Simulation summary

| crystal | space group | case | theory | result |
|---|---|---|---|---|
| Cs$_2$Zr(IO$_3$)$_6$ | R$\bar{3}$ | - | r2SCAN | highest LO frequency of the IR-active modes 836 cm^-1 |
| diniobium pentoxide (Nb$_2$O$_5$) | P2$_1$/m | T/K = 600 | r2SCAN+rVV10 | phonon frequency below which 50% of the heat is carried 79 cm^-1; phonon frequency below which 90% of the heat is carried 558 cm^-1 |